Relaxed structures from a DFT study of an O vacancy holding one H in amorphous In-Al-Zn oxide (In:Al:Zn = 3:1:2)

They can include metastable forms and reference structures, such as a clean host or a free molecule. Learned potentials proposed many of the starting structures, and made any amorphous part.

A periodic cell (Al11HIn33O87Zn22, charge +1), relaxed in r2SCAN:
154
Lattice="12.4592 0 0 0 12.4592 0 0 0 12.4592" pbc="T T T"
Al 2.575 9.224 0.033
O 7.633 12.089 0.04
Zn 8.904 10.398 0.148
In 5.858 10.638 0.056
Zn 12.071 9.76 0.161
O 4.804 0.027 0.321
Zn 10.523 7.137 0.312
O 11.069 5.306 0.413
In 4.604 3.776 0.504
Al 0.341 4.971 0.639
O 1.979 10.838 0.583
Zn 12.044 12.373 0.62
Zn 8.79 0.892 0.943
O 0.253 3.236 1.026
O 5.841 2.142 1.06
O 8.342 4.098 1.404
O 11.43 8.403 1.387
O 1.188 6.132 1.571
O 8.83 6.955 1.613
O 10.548 0.774 1.702
O 1.62 0.874 1.691
Zn 2.042 2.763 1.747
O 2.833 8.769 1.722
O 5.365 5.59 1.789
In 3.24 6.729 1.751
Al 5.639 0.552 1.947
O 3.222 4.203 1.945
O 12.154 10.959 1.976
O 9.017 10.209 2.134
Zn 7.18 2.914 2.295
O 5.853 11.184 2.252
In 9.907 5.066 2.431
Zn 0.197 7.383 2.538
In 1.565 10.215 2.638
O 7.504 0.987 2.682
In 7.048 6.474 2.69
In 11.921 2.001 2.819
In 9.885 8.418 2.927
O 6.106 8.249 3.063
In 10.48 11.493 3.196
O 4.392 0.812 3.255
In 7.228 10.009 3.39
Zn 2.392 0.689 3.455
O 10.986 6.635 3.48
O 10.895 3.612 3.633
In 4.531 4.835 3.641
O 1.327 2.325 3.823
O 6.148 3.285 3.83
O 3.58 6.774 3.826
O 1.002 8.557 3.803
Zn 4.524 11.267 3.765
O 8.439 5.409 3.99
O 2.588 11.314 4.221
O 11.556 0.483 4.304
Al 7.865 0.716 4.421
O 10.715 9.763 4.438
O 1.317 5.223 4.456
O 8.526 11.526 4.484
O 8.42 8.428 4.621
Zn 12.001 5.626 4.819
O 3.578 3.534 4.896
Al 1.839 3.639 4.861
O 5.882 5.8 4.929
In 5.037 7.979 4.909
O 5.6 10.142 4.934
Zn 2.001 7.12 4.971
In 4.959 2.016 5.092
O 6.308 0.458 5.185
Zn 12.19 8.85 5.246
In 7.47 4.011 5.305
O 8.662 2.089 5.353
Zn 10.517 3.209 5.514
In 9.116 6.688 5.689
O 3.086 8.641 5.961
O 10.655 5.16 6.146
O 0.292 7.212 6.107
In 9.232 10.004 6.053
In 11.941 0.018 6.279
H 3.786 1.098 6.315
O 0.325 10.415 6.266
In 2.45 10.636 6.366
O 1.493 3.293 6.542
In 6.028 11.432 6.599
O 5.964 3.236 6.667
O 7.869 5.443 6.818
O 10.063 11.788 6.897
O 11.12 2.055 7.023
In 5.379 5.331 7.02
O 5.435 7.483 6.957
O 9.966 8.182 7.013
O 3.252 5.804 7.165
O 1.386 0.017 7.311
O 7.411 10.06 7.435
In 9.162 1.2 7.463
In 2.536 1.728 7.51
O 4.157 11.241 7.479
Al 2.181 4.519 7.71
In 11.84 6.298 7.707
O 7.194 0.429 7.852
In 3.432 7.82 7.886
Zn 12.447 9.785 8.007
Zn 6.595 8.366 8.214
Zn 6.505 2.411 8.382
Zn 12.079 3.102 8.42
O 3.351 3.394 8.448
O 0.617 4.828 8.451
O 8.5 2.923 8.686
O 2.045 9.506 8.695
In 8.312 5.146 8.843
O 6.149 4.956 8.977
O 12.099 8.141 9.001
O 10.328 5.908 9.107
O 1.102 2.019 9.235
O 7.881 7.376 9.25
In 9.875 8.127 9.184
O 4.845 8.732 9.221
In 7.752 11.35 9.199
O 11.964 11.134 9.308
O 2.243 6.975 9.634
O 9.349 10.124 9.604
In 4.143 10.715 9.566
In 1.03 12.411 9.595
O 9.524 0.309 9.671
Al 1.2 8.39 9.845
O 5.474 1.978 9.933
Zn 3.758 2.803 10.212
Al 10.472 11.339 10.181
Zn 9.552 2.165 10.28
O 11.241 3.181 10.349
O 2.943 12.23 10.271
O 6.037 11.432 10.353
Al 5.614 5.178 10.602
Zn 10.63 4.977 10.844
O 3.906 4.83 10.936
Al 2.504 5.924 11.031
Zn 4.676 7.994 11.04
O 8.638 5.109 11.084
In 0.721 2.727 11.28
O 9.837 7.98 11.287
O 5.97 6.697 11.364
In 6.356 1.047 11.495
O 1.135 4.905 11.511
In 7.864 7.417 11.453
O 1.064 8.93 11.5
O 0.503 0.639 11.581
O 6.275 4.035 11.745
O 4.093 9.735 11.662
O 8.364 2.192 11.845
O 2.91 2.404 11.944
O 10.679 11.036 11.925
O 3.133 7.191 12.121
Al 7.963 3.893 12.162
O 7.353 9.258 12.282
In 2.692 0.226 12.382

A periodic cell (Al11HIn33O87Zn22, charge +1), relaxed in HSE06:
154
Lattice="12.4592 0 0 0 12.4592 0 0 0 12.4592" pbc="T T T"
Al 2.539 9.451 0.091
In 5.837 10.684 0.054
O 7.621 12.134 0.091
Zn 11.953 9.682 0.164
Zn 8.856 10.495 0.186
O 4.836 0.08 0.306
O 10.982 5.286 0.337
Zn 10.312 7.077 0.348
In 4.64 3.827 0.468
Zn 11.931 12.351 0.541
Al 0.221 4.952 0.573
O 2.184 11.011 0.791
Zn 8.728 1.034 1.025
O 0.214 3.235 0.98
O 5.822 2.193 1.053
O 8.532 3.898 1.359
O 11.3 8.352 1.373
O 0.94 6.066 1.636
O 10.534 0.752 1.714
O 1.603 1.026 1.702
O 2.538 8.713 1.668
Zn 2.016 2.936 1.77
O 3.244 4.397 1.85
In 2.903 6.692 1.769
O 8.829 6.876 1.754
O 5.837 5.124 1.934
O 12.136 10.915 1.896
Al 5.684 0.606 1.95
O 9.003 10.198 2.153
O 5.843 11.214 2.243
Zn 7.02 3.184 2.277
In 9.905 5.002 2.489
Zn 0.068 7.434 2.564
O 7.458 1.054 2.676
In 1.507 10.247 2.696
In 11.98 1.954 2.781
In 7.091 6.479 2.897
In 9.829 8.402 2.962
O 6.123 8.263 3.061
O 4.406 0.856 3.246
In 10.481 11.48 3.178
Zn 2.418 0.749 3.418
In 7.203 10.04 3.371
O 10.963 3.559 3.629
In 4.596 4.871 3.615
O 10.93 6.627 3.575
O 3.611 6.799 3.714
O 1.356 2.419 3.799
O 0.951 8.561 3.829
Zn 4.524 11.334 3.755
O 6.214 3.256 3.972
O 8.489 5.305 4.078
O 2.576 11.345 4.219
O 11.663 0.405 4.261
Al 7.826 0.729 4.391
O 10.693 9.762 4.431
O 1.372 5.296 4.474
O 8.499 11.535 4.457
O 8.413 8.373 4.644
O 3.613 3.586 4.834
Al 1.881 3.704 4.848
Zn 12.047 5.663 4.854
O 5.886 5.912 4.898
In 5.029 8.015 4.892
O 5.578 10.164 4.916
Zn 2.02 7.169 4.955
In 4.957 2.044 5.123
O 6.285 0.464 5.191
Zn 12.148 8.837 5.292
O 8.695 2.03 5.368
In 7.564 3.907 5.397
Zn 10.626 3.188 5.51
In 9.194 6.645 5.701
O 3.093 8.635 5.953
In 9.212 9.987 6.039
H 3.735 1.097 6.245
O 10.725 5.126 6.184
O 0.305 7.218 6.161
O 0.349 10.388 6.284
In 2.463 10.642 6.343
In 11.953 12.429 6.257
O 1.525 3.323 6.513
In 6.022 11.438 6.586
O 5.963 3.26 6.697
O 7.897 5.434 6.814
O 5.415 7.515 6.945
O 10.072 11.762 6.853
O 11.162 2.004 7.004
In 5.443 5.374 6.995
O 9.991 8.191 6.997
O 3.305 5.798 7.225
O 1.391 12.456 7.298
In 9.182 1.162 7.42
O 7.401 10.073 7.41
In 2.492 1.718 7.47
O 4.16 11.221 7.476
Al 2.231 4.5 7.713
O 7.21 0.411 7.83
In 11.904 6.273 7.752
In 3.436 7.82 7.898
Zn 0.043 9.76 8.039
Zn 6.57 8.395 8.193
Zn 6.531 2.385 8.38
Zn 12.098 3.07 8.424
O 3.354 3.323 8.416
O 0.673 4.799 8.467
O 8.529 2.898 8.614
O 2.058 9.475 8.704
In 8.329 5.123 8.832
O 6.183 4.98 8.949
O 10.339 5.912 9.074
O 12.129 8.126 9.067
O 1.112 1.98 9.237
O 7.885 7.401 9.184
In 9.897 8.107 9.164
In 7.756 11.348 9.178
O 4.821 8.72 9.257
O 11.974 11.14 9.296
O 9.52 0.28 9.632
O 9.348 10.102 9.562
In 4.165 10.708 9.571
In 1.049 12.391 9.617
O 2.276 6.996 9.712
O 5.504 1.948 9.929
Al 1.233 8.407 9.905
Al 10.466 11.316 10.138
Zn 9.542 2.146 10.233
Zn 3.797 2.783 10.186
O 11.248 3.149 10.316
O 6.055 11.405 10.34
O 2.931 12.155 10.328
Al 5.647 5.177 10.568
Zn 10.618 4.95 10.806
O 3.938 4.778 10.86
O 8.643 5.038 11.002
Al 2.517 5.837 11.027
Zn 4.539 7.935 11.091
In 0.714 2.705 11.275
O 5.946 6.709 11.326
In 7.763 7.561 11.316
O 9.766 7.934 11.262
In 6.379 1.072 11.511
O 1.112 4.878 11.501
O 1.098 9.091 11.521
O 0.516 0.625 11.59
O 6.309 4.049 11.72
O 4.087 9.706 11.72
O 8.34 2.166 11.778
O 2.906 2.441 11.922
O 10.651 11.027 11.886
Al 8.002 3.872 12.141
O 3.161 6.973 12.196
O 7.333 9.314 12.289
In 2.714 0.341 12.419

A periodic cell (Al11HIn33O87Zn22, net moment 1 μB), relaxed in r2SCAN:
154
Lattice="12.4592 0 0 0 12.4592 0 0 0 12.4592" pbc="T T T"
In 2.717 0.233 0.019
O 7.665 12.084 0.013
Al 2.586 9.176 0.064
Zn 8.917 10.377 0.141
In 5.908 10.641 0.088
Zn 12.061 9.725 0.16
O 4.847 0.018 0.325
Zn 10.491 7.122 0.309
O 11.063 5.3 0.427
In 4.581 3.738 0.47
Al 0.331 4.953 0.648
O 2.036 10.809 0.59
Zn 11.98 12.352 0.569
Zn 8.789 0.914 0.939
O 0.268 3.21 1.008
O 5.856 2.146 1.055
O 8.352 4.113 1.4
O 11.42 8.376 1.389
O 1.161 6.096 1.618
O 8.831 6.964 1.643
O 10.559 0.772 1.687
O 2.778 8.697 1.743
O 1.779 0.864 1.829
Zn 2.042 2.784 1.847
O 5.385 5.604 1.814
In 3.226 6.664 1.771
O 3.238 4.244 1.927
O 12.149 10.943 1.924
Al 5.677 0.564 1.952
O 9.02 10.208 2.121
Zn 7.166 2.958 2.293
O 5.908 11.194 2.254
In 9.893 5.093 2.448
O 7.58 1.028 2.641
Zn 0.197 7.39 2.552
In 1.553 10.211 2.613
In 7.036 6.515 2.728
In 11.88 2.025 2.809
In 9.876 8.427 2.932
O 6.108 8.311 3.086
In 10.51 11.486 3.185
O 4.453 0.798 3.253
In 7.251 10.055 3.442
O 10.977 6.657 3.525
O 10.851 3.627 3.631
Zn 2.4 0.778 3.68
O 1.224 2.528 3.733
In 4.568 4.826 3.662
Zn 4.523 11.28 3.732
O 6.155 3.28 3.844
O 3.599 6.784 3.847
O 0.973 8.571 3.831
O 8.443 5.439 4.009
O 2.597 11.213 4.151
O 11.616 0.467 4.287
Al 7.959 0.764 4.381
O 10.705 9.764 4.433
O 8.612 11.568 4.442
O 1.349 5.291 4.524
O 8.403 8.465 4.639
Zn 12.021 5.667 4.846
O 3.587 3.516 4.884
Al 1.844 3.683 4.871
O 5.907 5.844 4.922
In 5.044 8.008 4.918
Zn 2.006 7.158 4.969
O 5.564 10.208 4.993
O 6.427 0.485 5.112
In 4.944 1.941 5.114
H 2.705 1.097 5.33
O 8.729 2.134 5.344
In 7.487 4.008 5.306
Zn 12.136 8.826 5.272
Zn 10.559 3.246 5.535
In 9.133 6.714 5.699
O 3.082 8.656 5.995
In 9.22 10.062 6.063
O 10.686 5.182 6.173
O 0.308 7.241 6.165
In 2.371 10.637 6.234
In 11.937 0.045 6.293
O 0.261 10.416 6.266
O 1.5 3.288 6.541
O 5.964 3.276 6.63
In 5.928 11.612 6.616
O 7.888 5.46 6.81
O 10.044 11.844 6.911
O 11.197 2.052 7.005
In 5.422 5.349 7.027
O 5.43 7.512 6.963
O 9.955 8.238 7.001
O 4.556 0.807 7.053
O 3.288 5.78 7.22
In 2.618 1.634 7.326
O 7.329 10.149 7.41
O 1.413 12.394 7.374
In 9.174 1.296 7.487
Al 2.231 4.456 7.722
In 11.9 6.264 7.75
O 7.249 0.472 7.869
In 3.432 7.805 7.907
Zn 0.027 9.816 8.033
Zn 5.94 2.016 8.134
Zn 6.617 8.413 8.183
Zn 12.137 3.065 8.444
O 3.4 3.295 8.381
O 0.681 4.801 8.492
O 8.799 3.005 8.692
In 8.333 5.087 8.823
O 2.091 9.527 8.759
O 6.177 5.03 8.972
O 12.126 8.157 9.009
O 10.352 5.93 9.12
O 7.896 7.408 9.217
In 9.899 8.126 9.17
O 4.854 8.749 9.229
In 7.772 11.368 9.18
O 1.163 2.016 9.266
O 12.003 11.146 9.347
O 2.253 6.985 9.649
O 9.374 10.13 9.555
In 1.084 12.425 9.618
O 9.539 0.311 9.706
In 4.132 10.656 9.727
Al 1.211 8.396 9.87
O 5.461 2.003 9.973
Zn 3.692 2.739 10.172
Al 10.485 11.339 10.169
Zn 9.606 2.175 10.301
O 6.05 11.431 10.342
O 2.991 12.221 10.322
O 11.308 3.182 10.396
Al 5.617 5.15 10.585
Zn 10.639 4.959 10.839
O 3.901 4.812 10.898
Al 2.513 5.912 11.03
O 8.647 5.129 11.087
Zn 4.692 7.954 11.061
In 0.761 2.719 11.308
O 9.841 8.006 11.287
O 5.98 6.668 11.366
In 7.867 7.408 11.394
In 6.386 1.058 11.486
O 1.147 4.915 11.533
O 1.07 8.907 11.53
O 0.575 0.621 11.638
O 4.13 9.688 11.72
O 8.381 2.208 11.848
O 6.278 4.035 11.753
O 10.687 11.022 11.913
O 2.941 2.399 11.955
O 3.142 7.166 12.133
Al 7.969 3.908 12.161
O 7.366 9.241 12.253

A periodic cell (Al11HIn33O87Zn22, net moment 1 μB), relaxed in HSE06:
154
Lattice="12.4592 0 0 0 12.4592 0 0 0 12.4592" pbc="T T T"
In 2.711 0.221 0.014
O 7.654 12.089 0.014
Al 2.582 9.164 0.068
In 5.914 10.634 0.081
Zn 12.062 9.72 0.162
Zn 8.908 10.386 0.177
Zn 10.428 7.144 0.344
O 4.847 12.451 0.322
In 4.531 3.652 0.41
O 11.056 5.329 0.434
O 2.036 10.796 0.585
Zn 11.963 12.35 0.573
Al 0.317 4.973 0.65
Zn 8.787 0.931 0.938
O 5.852 2.12 1.04
O 0.249 3.231 1.022
O 8.354 4.126 1.393
O 11.406 8.387 1.396
O 1.179 6.085 1.621
O 10.563 0.779 1.701
O 8.841 6.984 1.698
O 2.775 8.674 1.735
O 1.829 0.89 1.801
O 5.393 5.649 1.848
In 3.245 6.648 1.762
Al 5.697 0.542 1.944
Zn 2.018 2.817 1.862
O 3.275 4.239 1.891
O 12.161 10.951 1.935
O 9.033 10.204 2.153
O 5.938 11.178 2.248
Zn 7.147 2.967 2.268
In 9.875 5.104 2.469
Zn 0.195 7.384 2.527
O 7.598 1.044 2.632
In 1.554 10.188 2.596
In 7.041 6.54 2.716
In 11.847 2.04 2.84
In 9.9 8.435 2.97
O 6.137 8.315 3.16
In 10.53 11.486 3.197
O 4.489 0.782 3.256
O 10.987 6.654 3.51
In 7.269 10.062 3.469
Zn 2.429 0.761 3.633
O 10.819 3.632 3.635
O 1.207 2.517 3.722
In 4.579 4.826 3.653
Zn 4.542 11.264 3.716
O 6.17 3.296 3.834
O 3.611 6.773 3.833
O 0.971 8.564 3.815
O 8.42 5.473 4.021
O 2.61 11.194 4.096
O 11.603 0.474 4.302
Al 7.992 0.788 4.366
O 8.629 11.585 4.441
O 1.349 5.28 4.528
O 10.733 9.783 4.452
O 8.441 8.492 4.665
O 3.586 3.477 4.819
Al 1.847 3.673 4.849
Zn 12.028 5.705 4.856
Zn 2.009 7.148 4.944
In 5.037 7.981 4.939
O 5.871 5.808 4.977
O 5.573 10.224 5.008
O 6.465 0.515 5.096
In 4.983 1.952 5.088
H 2.709 1.065 5.31
O 8.728 2.16 5.345
In 7.465 4.036 5.306
Zn 12.186 8.862 5.289
Zn 10.543 3.279 5.557
In 9.126 6.725 5.723
O 3.087 8.61 5.991
In 9.253 10.072 6.071
O 10.684 5.212 6.172
O 0.3 7.24 6.163
In 2.436 10.628 6.18
In 11.939 0.064 6.303
O 0.329 10.441 6.287
O 1.512 3.27 6.512
O 5.958 3.272 6.624
In 5.988 11.64 6.575
O 7.903 5.453 6.815
O 10.053 11.857 6.91
O 4.585 0.769 7.017
O 11.182 2.067 7.02
O 5.415 7.501 6.975
O 9.943 8.25 7.005
In 5.409 5.336 7.052
In 2.644 1.603 7.22
O 3.299 5.748 7.27
O 1.333 0.03 7.42
O 7.323 10.177 7.412
In 9.173 1.306 7.473
Al 2.229 4.414 7.713
In 11.907 6.272 7.752
O 7.266 0.472 7.869
In 3.418 7.79 7.908
Zn 5.933 2.003 8.133
Zn 0.127 9.866 8.08
Zn 6.6 8.438 8.163
O 3.394 3.222 8.329
Zn 12.125 3.067 8.481
O 0.678 4.797 8.454
O 8.793 2.996 8.682
In 8.339 5.071 8.817
O 2.103 9.498 8.809
O 6.19 5.01 8.975
O 12.135 8.165 9.005
O 10.348 5.935 9.103
O 7.896 7.436 9.178
In 9.908 8.13 9.157
O 4.826 8.774 9.213
In 7.778 11.374 9.183
O 1.155 2.088 9.359
O 12.017 11.174 9.382
In 1.061 0.044 9.624
O 9.373 10.128 9.556
O 9.525 0.297 9.726
O 2.253 6.966 9.658
In 4.093 10.637 9.776
Al 1.208 8.365 9.892
O 5.46 1.992 9.984
Zn 3.652 2.68 10.128
Al 10.483 11.332 10.176
Zn 9.58 2.174 10.3
O 6.038 11.409 10.321
O 2.962 12.208 10.32
O 11.273 3.192 10.427
Al 5.611 5.134 10.582
Zn 10.616 4.98 10.849
O 3.892 4.789 10.867
Al 2.511 5.887 11.031
Zn 4.652 7.932 11.033
O 8.62 5.114 11.061
O 5.972 6.672 11.318
In 7.833 7.445 11.315
O 9.816 7.947 11.26
In 0.719 2.728 11.354
In 6.376 1.044 11.49
O 1.138 4.91 11.541
O 1.069 8.878 11.547
O 0.569 0.633 11.662
O 4.135 9.668 11.736
O 6.253 4.047 11.783
O 8.355 2.214 11.852
O 2.948 2.379 11.938
O 10.679 11.009 11.919
O 3.145 7.137 12.131
Al 7.95 3.916 12.161
O 7.366 9.24 12.255

A periodic cell (Al11HIn33O87Zn22, charge -1), relaxed in r2SCAN:
154
Lattice="12.4592 0 0 0 12.4592 0 0 0 12.4592" pbc="T T T"
In 5.872 10.611 0.021
O 7.676 12.062 0.04
Zn 12.19 9.864 0.132
In 4.441 3.538 0.249
Zn 8.918 10.37 0.181
O 4.669 12.38 0.245
Zn 10.593 7.261 0.342
O 11.098 5.393 0.463
O 1.761 10.714 0.489
Al 0.374 5.009 0.657
Zn 12.274 12.427 0.816
Zn 8.859 0.878 0.967
O 0.277 3.266 1.023
O 5.842 1.989 1.079
O 8.246 4.18 1.431
O 11.508 8.519 1.407
O 10.683 0.831 1.58
O 1.268 6.136 1.593
O 8.851 7.043 1.615
O 1.695 0.79 1.741
In 3.342 6.748 1.731
O 2.881 8.788 1.692
Al 5.25 0.485 1.845
O 3.307 4.122 1.826
O 5.358 5.752 1.786
Zn 2.03 2.724 1.875
O 9.014 10.275 2.174
O 12.214 11.069 2.208
O 5.876 11.28 2.247
Zn 7.193 2.814 2.293
In 9.849 5.161 2.406
Zn 0.212 7.357 2.528
In 7.051 6.564 2.697
In 1.58 10.143 2.672
O 8.108 1.182 2.781
In 11.742 2.137 2.844
In 9.933 8.499 2.958
O 6.103 8.337 3.084
O 4.201 0.77 3.237
In 10.438 11.594 3.221
In 4.588 4.804 3.539
O 10.99 6.695 3.462
In 7.241 10.077 3.452
Zn 2.159 0.585 3.654
O 1.191 2.499 3.686
O 10.836 3.784 3.674
O 6.136 3.225 3.814
O 3.586 6.768 3.829
O 0.999 8.505 3.822
Zn 4.548 11.262 3.807
O 8.424 5.482 3.998
O 2.685 11.074 4.233
O 11.066 0.778 4.357
Al 8.028 0.796 4.482
O 1.275 5.269 4.493
O 10.751 9.837 4.463
O 8.453 8.461 4.611
O 8.522 11.525 4.588
O 3.548 3.574 4.754
Al 1.814 3.678 4.832
Zn 11.942 5.633 4.81
O 5.886 5.782 4.902
In 5.028 7.966 4.915
H 1.118 0.388 4.994
Zn 1.989 7.101 4.96
O 5.634 10.154 4.977
O 6.382 0.501 5.066
In 4.887 1.968 5.108
In 7.452 4.026 5.266
Zn 12.204 8.872 5.275
O 8.679 2.175 5.511
Zn 10.483 3.23 5.56
In 9.107 6.724 5.711
O 3.097 8.55 6.019
In 12.08 0.137 6.133
O 0.279 7.224 6.122
In 9.291 10.07 6.087
O 10.643 5.196 6.188
O 0.367 10.426 6.283
In 2.477 10.573 6.409
O 1.553 3.157 6.48
In 6.086 11.524 6.561
O 5.996 3.237 6.655
O 7.871 5.449 6.82
In 2.908 1.465 6.942
O 10.234 11.821 6.928
In 5.425 5.29 7.019
O 5.456 7.439 6.957
O 9.94 8.231 7.011
O 11.164 2.101 7.064
O 3.334 5.602 7.337
O 7.423 10.086 7.435
O 1.454 0.021 7.453
In 9.256 1.2 7.523
O 4.209 11.271 7.459
In 11.93 6.247 7.727
O 7.265 0.431 7.845
Al 2.267 4.226 7.754
In 3.458 7.692 7.909
Zn 12.385 9.926 8.029
Zn 6.609 8.382 8.19
Zn 6.51 2.455 8.398
O 3.399 2.999 8.366
O 0.709 4.758 8.418
Zn 12.116 3.083 8.466
O 8.521 2.922 8.736
O 2.112 9.557 8.712
In 8.344 5.134 8.839
O 12.113 8.185 8.931
O 6.195 4.88 8.99
O 10.37 5.908 9.113
O 7.901 7.378 9.226
In 9.904 8.125 9.163
O 4.859 8.717 9.2
In 7.775 11.337 9.2
O 1.07 2.139 9.406
In 1.044 0.087 9.535
In 4.113 10.704 9.531
O 12.04 11.128 9.469
O 2.228 6.991 9.598
O 9.398 10.133 9.596
O 9.548 0.31 9.738
Al 1.203 8.422 9.78
O 5.544 1.905 9.971
Zn 3.595 2.056 9.998
O 3.017 12.364 10.216
Zn 9.561 2.183 10.333
Al 10.504 11.336 10.255
O 11.192 3.235 10.433
O 6.052 11.373 10.353
Al 5.571 5.122 10.586
O 3.867 4.845 10.899
Zn 10.616 5.036 10.9
Al 2.493 5.935 10.999
Zn 4.687 7.991 11.015
O 8.609 5.123 11.11
O 5.969 6.671 11.298
O 9.845 7.903 11.254
In 0.674 2.741 11.36
In 7.868 7.373 11.432
In 6.46 1.016 11.515
O 1.116 4.955 11.516
O 1.037 8.809 11.459
O 0.531 0.605 11.622
O 4.051 9.742 11.634
O 6.228 3.999 11.771
O 8.364 2.219 11.9
O 2.918 2.281 11.866
O 10.67 10.972 11.981
O 3.129 7.221 12.089
Al 7.917 3.917 12.194
O 7.365 9.219 12.3
In 2.59 0.126 12.361
Al 2.541 9.124 12.443

A periodic cell (Al11HIn33O87Zn22, charge -1), relaxed in HSE06:
154
Lattice="12.4592 0 0 0 12.4592 0 0 0 12.4592" pbc="T T T"
O 7.672 12.073 0.043
In 4.434 3.516 0.235
Zn 12.177 9.87 0.154
Zn 8.915 10.384 0.201
O 4.688 12.374 0.237
Zn 10.531 7.261 0.363
O 11.088 5.4 0.465
O 1.799 10.729 0.505
Al 0.359 5.012 0.644
Zn 12.337 0.009 0.861
Zn 8.87 0.89 0.977
O 0.27 3.271 1.007
O 5.845 1.981 1.072
O 8.252 4.183 1.428
O 11.478 8.513 1.408
O 10.701 0.826 1.601
O 1.264 6.122 1.589
O 1.719 0.805 1.734
In 3.33 6.736 1.731
O 8.857 7.047 1.661
O 2.872 8.769 1.688
Al 5.275 0.469 1.836
O 3.327 4.127 1.806
O 5.36 5.778 1.819
Zn 2.009 2.757 1.876
O 9.023 10.27 2.196
O 12.229 11.045 2.188
O 5.892 11.263 2.235
Zn 7.185 2.821 2.293
In 9.836 5.163 2.429
Zn 0.2 7.357 2.502
In 7.056 6.575 2.686
In 1.591 10.129 2.664
O 8.104 1.189 2.784
In 11.716 2.137 2.878
In 9.937 8.496 2.983
O 6.134 8.331 3.139
O 4.227 0.754 3.225
In 10.463 11.574 3.219
In 4.59 4.808 3.545
O 10.99 6.689 3.454
In 7.247 10.083 3.469
Zn 2.18 0.598 3.644
O 1.164 2.515 3.673
O 10.796 3.769 3.676
O 6.134 3.228 3.819
O 3.595 6.773 3.824
O 0.992 8.5 3.806
Zn 4.56 11.262 3.793
O 8.396 5.495 4.008
O 2.689 11.063 4.208
O 11.106 0.732 4.357
Al 8.024 0.798 4.481
O 1.275 5.274 4.502
O 10.76 9.84 4.468
O 8.477 8.471 4.631
O 8.519 11.527 4.589
O 3.536 3.547 4.699
Al 1.81 3.682 4.816
Zn 11.951 5.682 4.825
O 5.851 5.751 4.947
Zn 1.991 7.107 4.947
In 5.028 7.952 4.926
H 1.159 0.407 5.026
O 5.63 10.16 4.979
O 6.383 0.506 5.076
In 4.887 1.968 5.105
In 7.423 4.038 5.273
Zn 12.229 8.892 5.279
O 8.67 2.182 5.507
Zn 10.462 3.267 5.584
In 9.094 6.729 5.726
O 3.096 8.551 6.026
O 0.272 7.231 6.13
In 9.301 10.077 6.087
In 12.088 0.135 6.15
O 10.641 5.223 6.183
O 0.403 10.434 6.295
In 2.502 10.581 6.362
O 1.56 3.164 6.462
In 6.082 11.525 6.556
O 5.982 3.239 6.662
O 7.879 5.44 6.821
In 2.883 1.473 6.913
O 10.232 11.831 6.912
In 5.406 5.282 7.041
O 5.436 7.433 6.958
O 9.93 8.239 7.01
O 11.152 2.106 7.063
O 3.328 5.596 7.358
O 7.417 10.101 7.427
O 4.205 11.253 7.448
O 1.442 0.045 7.463
In 9.256 1.196 7.503
In 11.927 6.255 7.729
O 7.275 0.423 7.835
Al 2.254 4.219 7.75
In 3.442 7.691 7.909
Zn 0.026 9.927 8.066
Zn 6.591 8.396 8.169
Zn 6.527 2.424 8.387
O 3.368 2.976 8.358
O 0.693 4.758 8.392
Zn 12.095 3.086 8.485
O 8.525 2.913 8.72
O 2.096 9.532 8.732
In 8.339 5.125 8.832
O 12.121 8.172 8.947
O 6.196 4.893 8.997
O 10.355 5.905 9.089
In 9.909 8.125 9.148
O 7.899 7.394 9.193
O 4.833 8.717 9.189
In 7.784 11.339 9.187
O 1.044 2.144 9.426
In 1.048 0.103 9.545
In 4.117 10.702 9.524
O 12.039 11.161 9.456
O 2.237 6.98 9.613
O 9.396 10.125 9.583
O 9.535 0.297 9.735
Al 1.205 8.398 9.809
O 5.566 1.894 9.98
Zn 3.616 2.048 9.99
Al 10.501 11.327 10.243
O 3.016 12.345 10.21
Zn 9.548 2.177 10.325
O 6.063 11.352 10.332
O 11.178 3.239 10.443
Al 5.578 5.122 10.595
O 3.876 4.84 10.904
Zn 10.595 5.046 10.896
Al 2.5 5.921 11.01
Zn 4.656 7.978 11
O 8.589 5.108 11.085
O 9.829 7.835 11.226
O 5.966 6.679 11.287
In 0.66 2.739 11.366
In 7.842 7.411 11.358
In 6.471 1.026 11.532
O 1.117 4.948 11.512
O 1.045 8.823 11.476
O 0.557 0.609 11.634
O 4.064 9.736 11.637
O 6.221 4.006 11.79
O 8.362 2.225 11.905
O 2.934 2.27 11.853
O 10.659 10.951 11.961
O 3.129 7.208 12.096
Al 7.915 3.923 12.194
O 7.37 9.223 12.291
In 2.611 0.131 12.357
Al 2.55 9.136 12.449
In 5.883 10.613 12.453
